KSb5S8 (space group Pc); r2SCAN; atomisation energy per atom: 3.12 eV atom⁻¹